DFT results

## MgS [P6_3mc], neutral Mg-site vacancy (site 1 of 4), supercell of 48 atoms, under magnesium-rich conditions
DFT-PBEsol results
defect formation enthalpy ΔHf: 6.25 eV

## WGeSi [Pm], neutral W-site vacancy (site 4 of 4), pure-element reservoirs, 24-atom supercell
SevenNet-0 (machine-learned potential) results
defect formation enthalpy ΔHf: 1.26 eV

## ZrSnS3Se [P3m1], neutral Se-site vacancy, pure-element reservoirs, 24-atom supercell
PET-OMat-S+D3(BJ) (machine-learned potential) results
defect formation enthalpy ΔHf: 3.15 eV

## 4H(b)-TaSe2, neutral Ta-site vacancy (site 1 of 2), supercell of 36 atoms, under selenium-rich conditions
PBE+D3(BJ) results
defect formation enthalpy ΔHf: 1.36 eV

## SnSi4Ge5 [I-4m2], neutral Si self-interstitial, pure-element reservoirs, 30-atom supercell
DFT (r2SCAN) results
defect formation enthalpy ΔHf: 4.30 eV

## Ge2SSe, neutral Ge-site vacancy (next to 2 S and 1 Se) in a sheet, pure-element reservoirs, 32-atom supercell
DFT-PBEsol results
defect formation enthalpy ΔHf: 0.91 eV

## Mo6InAs [Pm-3], neutral H interstitial, pure-element reservoirs, 32-atom supercell
optB88-vdW results
remark: doubtful: it includes the strain energy of another functional's geometry
defect formation enthalpy ΔHf: 0.57 eV

## NbVN2 [Pmm2], neutral vanadium-on-Nb antisite defect, pure-element reservoirs, 32-atom supercell
DFT-PBE results
defect formation enthalpy ΔHf: -0.05 eV

## YNbO4 [P2/c], neutral H interstitial, pure-element reservoirs, 24-atom supercell
r2SCAN+D3(BJ) results
remark: doubtful: it includes the strain energy of another functional's geometry
defect formation enthalpy ΔHf: 1.82 eV

## InGa5N6 [Cm], neutral N-site vacancy (site 1 of 6), pure-element reservoirs, 36-atom supercell
DFT-PBEsol results
defect formation enthalpy ΔHf: 2.29 eV

## InGa3Al2N6 [Cm], neutral N-site vacancy (site 5 of 6), pure-element reservoirs, 36-atom supercell
DFT (LDA) results
defect formation enthalpy ΔHf: 3.92 eV

## TiNiGe [Pnma], neutral Ge-site vacancy, pure-element reservoirs, 24-atom supercell
DFT-PBEsol results
defect formation enthalpy ΔHf: 3.62 eV

## WRh3 [P6_3/mmc], neutral N interstitial, Rh-rich chemical potentials, 24 atoms per supercell, biaxial ε∥ = +1% in (0001)
PW91 results
remark: doubtful: it includes the strain energy of another functional's geometry
defect formation enthalpy ΔHf: 1.19 eV

## In3GaSe2S2 [R3m], neutral S-site vacancy (site 2 of 2), pure-element reservoirs, 32-atom supercell
DFT (LDA) results
remark: doubtful: it includes the strain energy of another functional's geometry
defect formation enthalpy ΔHf: 2.80 eV

## alpha-GaF3, neutral F-site vacancy, supercell of 32 atoms, under fluorine-rich conditions
SevenNet-0 (machine-learned potential) results
defect formation enthalpy ΔHf: 4.13 eV

## Sc2AlInN4 [Pmm2], neutral N vacancy (site 2 of 4), under -1.6% of biaxial strain in the (001) plane (on the ordered crystal's own axes), 32-atom cell, from the pure elements
DFT-PBEsol results
defect formation enthalpy ΔHf: 2.56 eV

## MgZnGe2Sb4 [I-4], neutral Ge-site vacancy (site 2 of 2), pure-element reservoirs, 32-atom supercell
PET-OMat-S+D3(BJ) (machine-learned potential) results
defect formation enthalpy ΔHf: 1.14 eV

## wurtzite AlAs [P63mc], neutral Al interstitial, 36-atom cell, As-rich
DFT-PBEsol results
defect formation enthalpy ΔHf: 3.64 eV

## Pd6GeSi2 [P31m], neutral Si-site vacancy, pure-element reservoirs, 27-atom supercell
DFT (r2SCAN) results
defect formation enthalpy ΔHf: 1.61 eV

## tetragonal PbTiO3, neutral Pb-site vacancy, referenced to the elemental phases, 40 atoms per supercell, biaxial ε∥ = +2% in (001)
DFT-PBE results
remark: doubtful: it includes the strain energy of another functional's geometry
defect formation enthalpy ΔHf: 4.25 eV

## TaC [P6_3/mmc], neutral Ta self-interstitial, supercell of 32 atoms, under carbon-rich conditions
DFT-PBEsol results
remark: doubtful: it includes the strain energy of another functional's geometry
defect formation enthalpy ΔHf: 5.37 eV

## zinc blende SiGe, neutral Si-site vacancy, supercell of 32 atoms, under germanium-rich conditions
DFT-PBE results
remark: doubtful: it includes the strain energy of another functional's geometry
defect formation enthalpy ΔHf: 2.59 eV

## Pb3Sn3S3Te2Se [Cm], neutral S vacancy (site 1 of 2), 36-atom cell, from the pure elements
PET-OMAD-S (machine-learned potential) results
defect formation enthalpy ΔHf: 1.83 eV

## Hf3ZrO8 [Amm2], neutral O-site vacancy (site 5 of 6), pure-element reservoirs, 24-atom supercell
DFT-PBE results
remark: doubtful
defect formation enthalpy ΔHf: 6.01 eV

## Al2Se3 [Cc], neutral Se-site vacancy (site 1 of 3), supercell of 30 atoms, under aluminum-rich conditions
MACE-MPA-0+D3(BJ) (machine-learned potential) results
defect formation enthalpy ΔHf: 1.05 eV

## HfTa2Nb3N6 [Pm], neutral N-site vacancy (next to 3 Nb and 3 Ta), pure-element reservoirs, 24-atom supercell
PET-OMat-S (machine-learned potential) results
defect formation enthalpy ΔHf: 2.11 eV

## RuRhAl [I4mm], neutral Rh-on-Ru antisite defect, pure-element reservoirs, 27-atom supercell
SCAN results
remark: doubtful: it includes the strain energy of another functional's geometry
defect formation enthalpy ΔHf: -0.81 eV

## Hf3Ge2 [P4/mbm], neutral Hf self-interstitial, supercell of 40 atoms, under germanium-rich conditions
DFT-PBE results
remark: doubtful: it includes the strain energy of another functional's geometry
defect formation enthalpy ΔHf: 6.10 eV

## WTaO4 [P-42_1m], neutral W-site vacancy, pure-element reservoirs, 24-atom supercell
DFT (r2SCAN) results
defect formation enthalpy ΔHf: 0.06 eV

## Ta2Si [I4/mcm], neutral Si-site vacancy, supercell of 24 atoms, under silicon-rich conditions
DFT (LDA) results
defect formation enthalpy ΔHf: 3.57 eV

## InGaMgO4 [R3m], neutral Mg self-interstitial, pure-element reservoirs, 28-atom supercell
DFT (r2SCAN) results
remark: doubtful: it includes the strain energy of another functional's geometry
defect formation enthalpy ΔHf: 2.75 eV

## Si7C [P-43m], neutral C vacancy, 32-atom cell, Si-rich
DFT-PBE results
defect formation enthalpy ΔHf: 3.23 eV